Calculated properties

crystal  space group  case  functional  remark  avg. phonon energy (e⁻ capture at q = 0) [meV]
diamond-cubic germanium  #227  Ir at a substitutional site  DD-RSH-CAM  an unsure finite-size correction; unreliable, as a larger cell changes the relaxation energy greatly; this method missed its lab check on levels  18